Calculated properties

## Ca3RuGa3 [No. 12]
DFT (r2SCAN) results
Ca 3d projected DOS at the Fermi level (states/eV per Ca atom): 0.37
Ru 4d projected DOS at the Fermi level (states/eV per Ru atom): 0.87
Ga 4s projected DOS at the Fermi level (states/eV per Ga atom): 0.039
Ga 4p projected DOS at the Fermi level (states/eV per Ga atom): 0.53

## Ba3Fe2GaO9 [No. 164]
r2SCAN+U results
Ba 5d projected DOS at the Fermi level (states/eV per Ba atom): 0.014
Fe 3d projected DOS at the Fermi level (states/eV per Fe atom): 0.14
Ga 4s projected DOS at the Fermi level (states/eV per Ga atom): 0.009
Ga 4p projected DOS at the Fermi level (states/eV per Ga atom): 0.021
O 2p projected DOS at the Fermi level (states/eV per O atom): 0.48

## Y2Pt6ZnB [No. 166]
DFT (r2SCAN) results
Y 4d projected DOS at the Fermi level (states/eV per Y atom): 0.38
Pt 5d projected DOS at the Fermi level (states/eV per Pt atom): 0.20
Zn 3d projected DOS at the Fermi level (states/eV per Zn atom): 0.009
B 2p projected DOS at the Fermi level (states/eV per B atom): 0.33

## BaCu3S3 [No. 223]
DFT (r2SCAN) results
Ba 5d projected DOS at the Fermi level (states/eV per Ba atom): 0.015
Cu 3d projected DOS at the Fermi level (states/eV per Cu atom): 0.27
S 3p projected DOS at the Fermi level (states/eV per S atom): 0.38

## Cu5GeP [No. 123]
DFT (r2SCAN) results
Cu 3d projected DOS at the Fermi level (states/eV per Cu atom): 0.12
Ge 4s projected DOS at the Fermi level (states/eV per Ge atom): 0.075
Ge 4p projected DOS at the Fermi level (states/eV per Ge atom): 0.46
P 3p projected DOS at the Fermi level (states/eV per P atom): 0.40

## Ag5SbSe5 [No. 12]
DFT (r2SCAN) results
Ag 4d projected DOS at the Fermi level (states/eV per Ag atom): 0.16
Sb 5s projected DOS at the Fermi level (states/eV per Sb atom): 0.14
Sb 5p projected DOS at the Fermi level (states/eV per Sb atom): 0.15
Se 4p projected DOS at the Fermi level (states/eV per Se atom): 0.54

## RbPbCo2Br8 [R-3]
r2SCAN+U+rVV10 results
Pb 6s projected DOS at the Fermi level (states/eV per Pb atom): 0.71
Pb 6p projected DOS at the Fermi level (states/eV per Pb atom): 0.006
Co 3d projected DOS at the Fermi level (states/eV per Co atom): 0.41
Br 4p projected DOS at the Fermi level (states/eV per Br atom): 0.72

## HfZr2NiCu2Al3 [No. 38]
DFT (r2SCAN) results
Hf 5d projected DOS at the Fermi level (states/eV per Hf atom): 0.75
Zr 4d projected DOS at the Fermi level (states/eV per Zr atom): 0.83
Ni 3d projected DOS at the Fermi level (states/eV per Ni atom): 0.22
Cu 3d projected DOS at the Fermi level (states/eV per Cu atom): 0.16
Al 3p projected DOS at the Fermi level (states/eV per Al atom): 0.22

## NiRh3 [No. 123]
DFT (r2SCAN) results
Ni 3d projected DOS at the Fermi level (states/eV per Ni atom): 1.29
Rh 4d projected DOS at the Fermi level (states/eV per Rh atom): 1.10

## Ti3VC2Sb2 [P3m1]
DFT (r2SCAN) results
Ti 3d projected DOS at the Fermi level (states/eV per Ti atom): 0.68
V 3d projected DOS at the Fermi level (states/eV per V atom): 0.60
C 2p projected DOS at the Fermi level (states/eV per C atom): 0.066
Sb 5s projected DOS at the Fermi level (states/eV per Sb atom): 0.022
Sb 5p projected DOS at the Fermi level (states/eV per Sb atom): 0.25

## Ba20Ga5Rh7O44 [No. 6]
DFT (r2SCAN) results
Ba 5d projected DOS at the Fermi level (states/eV per Ba atom): 0.027
Ga 4s projected DOS at the Fermi level (states/eV per Ga atom): 0.002
Ga 4p projected DOS at the Fermi level (states/eV per Ga atom): 0.004
Rh 4d projected DOS at the Fermi level (states/eV per Rh atom): 0.76
O 2p projected DOS at the Fermi level (states/eV per O atom): 0.14

## Ba2Pt6ZnAs [No. 12]
DFT (r2SCAN) results
Ba 5d projected DOS at the Fermi level (states/eV per Ba atom): 0.15
Pt 5d projected DOS at the Fermi level (states/eV per Pt atom): 0.30
Zn 3d projected DOS at the Fermi level (states/eV per Zn atom): 0.020
As 4s projected DOS at the Fermi level (states/eV per As atom): 0.048
As 4p projected DOS at the Fermi level (states/eV per As atom): 0.38

## RhPtZn4 [C2/m]
DFT (r2SCAN) results
Rh 4d projected DOS at the Fermi level (states/eV per Rh atom): 0.40
Pt 5d projected DOS at the Fermi level (states/eV per Pt atom): 0.14
Zn 3d projected DOS at the Fermi level (states/eV per Zn atom): 0.008

## UPtIn [No. 189]
DFT (r2SCAN) results
U 6d projected DOS at the Fermi level (states/eV per U atom): 0.38
U 5f projected DOS at the Fermi level (states/eV per U atom): 1.21
Pt 5d projected DOS at the Fermi level (states/eV per Pt atom): 0.12
In 5s projected DOS at the Fermi level (states/eV per In atom): 0.020
In 5p projected DOS at the Fermi level (states/eV per In atom): 0.30

## MgMn4S8 [R-3m]
DFT (r2SCAN) results
Mn 3d projected DOS at the Fermi level (states/eV per Mn atom): 0.29
S 3p projected DOS at the Fermi level (states/eV per S atom): 0.20

## CaLaZn4 [No. 44]
DFT (r2SCAN) results
Ca 3d projected DOS at the Fermi level (states/eV per Ca atom): 0.69
La 5d projected DOS at the Fermi level (states/eV per La atom): 1.43
La 4f projected DOS at the Fermi level (states/eV per La atom): 0.17
Zn 3d projected DOS at the Fermi level (states/eV per Zn atom): 0.009